crystal, space group, method, formation energy from the elements [eV atom⁻¹]
Cd2Zn3S2Te3, "R3m, #160", PET-MAD-S 1.6 (machine-learned potential), -0.7
Sr2CaSnTeSe3, Pm, DFT (PBEsol), -1.5